DFT results

an isolated pair of neutral Ca and Fe atoms, lowest electronic state found, relative to the separate atoms; scalar-relativistic r2SCAN (remark: not checked against measurements); interaction energy (1.1 Å apart): 35.85 eV; interaction energy (1.2 Å apart): 21.62 eV; interaction energy (1.3 Å apart): 12.80 eV; interaction energy (1.4 Å apart): 7.323 eV; interaction energy (1.5 Å apart): 3.912 eV; interaction energy (1.6 Å apart): 2.016 eV
Sr + La system (two neutral atoms in free space), lowest potential curve found, separated-atom asymptote set to zero; scalar-relativistic CCSD(T) (remark: not checked against measurements); interaction energy (0.35 Å apart): 8274.9 eV; interaction energy (0.4 Å apart): 5662.8 eV; interaction energy (0.45 Å apart): 4052.8 eV; interaction energy (0.7 Å apart): 1022.0 eV; interaction energy (0.8 Å apart): 624.4 eV; interaction energy (0.9 Å apart): 404.7 eV
Fe + In system (two neutral atoms in free space), lowest potential curve found, separated-atom asymptote set to zero; scalar-relativistic LDA (remark: not checked against measurements); interaction energy (0.7 Å apart): 594.7 eV; interaction energy (0.8 Å apart): 358.4 eV; interaction energy (0.9 Å apart): 227.3 eV; interaction energy (1 Å apart): 147.0 eV; interaction energy (1.1 Å apart): 95.27 eV; interaction energy (1.2 Å apart): 60.80 eV
Ca + V system (two neutral atoms in free space), lowest potential curve found, separated-atom asymptote set to zero; scalar-relativistic r2SCAN (remark: not checked against measurements; r2SCAN's free V atom has a configuration that isn't the lowest in CCSD(T)); interaction energy (0.8 Å apart): 179.2 eV; interaction energy (0.9 Å apart): 113.3 eV; interaction energy (1 Å apart): 74.03 eV; interaction energy (1.1 Å apart): 48.01 eV; interaction energy (1.2 Å apart): 31.32 eV; interaction energy (1.3 Å apart): 20.29 eV
S + Ni system (two neutral atoms in free space), lowest potential curve found, separated-atom asymptote set to zero; scalar-relativistic r2SCAN (remark: not checked against measurements); interaction energy (1.8 Å apart): -3.709 eV
an isolated pair of neutral Cd and Os atoms, lowest electronic state found, relative to the separate atoms; scalar-relativistic ωB97M-V (remark: not checked against measurements; lacks spin-orbit coupling, which matters here); interaction energy (1.8 Å apart): 9.877 eV; interaction energy (2 Å apart): 3.987 eV; interaction energy (2.2 Å apart): 1.405 eV; interaction energy (2.4 Å apart): 0.295 eV; interaction energy (2.6 Å apart): -0.095 eV
N + Lu system (two neutral atoms in free space), lowest potential curve found, separated-atom asymptote set to zero; scalar-relativistic Hartree-Fock (remark: not checked against measurements); interaction energy (0.2 Å apart): 7928.4 eV; interaction energy (0.25 Å apart): 4815.9 eV; interaction energy (0.3 Å apart): 3130.7 eV; interaction energy (0.35 Å apart): 2104.8 eV; interaction energy (0.4 Å apart): 1449.4 eV; interaction energy (0.45 Å apart): 1024.8 eV
As + Tc system (two neutral atoms in free space), lowest potential curve found, separated-atom asymptote set to zero; scalar-relativistic r2SCAN (remark: not checked against measurements; r2SCAN's free Tc atom has a configuration that isn't the lowest in CCSD(T)); interaction energy (1.6 Å apart): 7.291 eV; interaction energy (1.8 Å apart): 0.278 eV; interaction energy (2 Å apart): -2.245 eV; interaction energy (2.2 Å apart): -2.937 eV
Re + Pt system (two neutral atoms in free space), lowest potential curve found, separated-atom asymptote set to zero; scalar-relativistic LDA (remark: not checked against measurements; lacks spin-orbit coupling, which matters here); interaction energy (1.1 Å apart): 181.9 eV; interaction energy (1.2 Å apart): 110.1 eV; interaction energy (1.3 Å apart): 65.71 eV; interaction energy (1.4 Å apart): 38.15 eV; interaction energy (1.5 Å apart): 21.05 eV; interaction energy (1.6 Å apart): 10.49 eV
Hf + Au system (two neutral atoms in free space), lowest potential curve found, separated-atom asymptote set to zero; scalar-relativistic r2SCAN (remark: not checked against measurements; lacks spin-orbit coupling, which matters here); interaction energy (1.8 Å apart): 4.849 eV; interaction energy (2 Å apart): -0.357 eV; interaction energy (2.2 Å apart): -2.483 eV
an isolated pair of neutral C and Cd atoms, lowest electronic state found, relative to the separate atoms; scalar-relativistic LDA (remark: not checked against measurements); interaction energy (1.6 Å apart): 0.782 eV; interaction energy (1.8 Å apart): -1.100 eV; interaction energy (2 Å apart): -1.660 eV
Al + Zr system (two neutral atoms in free space), lowest potential curve found, separated-atom asymptote set to zero; scalar-relativistic PBE0 (remark: not checked against measurements); interaction energy (1.1 Å apart): 70.70 eV; interaction energy (1.2 Å apart): 46.50 eV; interaction energy (1.3 Å apart): 30.46 eV; interaction energy (1.4 Å apart): 20.01 eV; interaction energy (1.5 Å apart): 13.15 eV; interaction energy (1.6 Å apart): 8.457 eV
He + Ta system (two neutral atoms in free space), lowest potential curve found, separated-atom asymptote set to zero; scalar-relativistic MP2 (remark: not checked against measurements; lacks spin-orbit coupling, which matters here); interaction energy (2 Å apart): 0.564 eV; interaction energy (2.2 Å apart): 0.414 eV; interaction energy (2.4 Å apart): 0.301 eV; interaction energy (2.6 Å apart): 0.208 eV; interaction energy (2.8 Å apart): 0.136 eV; interaction energy (3 Å apart): 0.084 eV
Ar + Ge system (two neutral atoms in free space), lowest potential curve found, separated-atom asymptote set to zero; scalar-relativistic MP2 (remark: not checked against measurements); interaction energy (0.4 Å apart): 2066.0 eV; interaction energy (0.45 Å apart): 1525.7 eV; interaction energy (0.5 Å apart): 1125.4 eV; interaction energy (0.6 Å apart): 608.3 eV; interaction energy (0.7 Å apart): 356.0 eV; interaction energy (0.8 Å apart): 224.5 eV
an isolated pair of neutral Be and Ti atoms, lowest electronic state found, relative to the separate atoms; scalar-relativistic PBE0 (remark: not checked against measurements); interaction energy (2.2 Å apart): -0.620 eV
C + Xe system (two neutral atoms in free space), lowest potential curve found, separated-atom asymptote set to zero; scalar-relativistic PBE0 (remark: not checked against measurements); interaction energy (1 Å apart): 71.40 eV; interaction energy (1.1 Å apart): 46.44 eV; interaction energy (1.2 Å apart): 29.82 eV; interaction energy (1.3 Å apart): 18.96 eV; interaction energy (1.4 Å apart): 11.96 eV; interaction energy (1.5 Å apart): 7.461 eV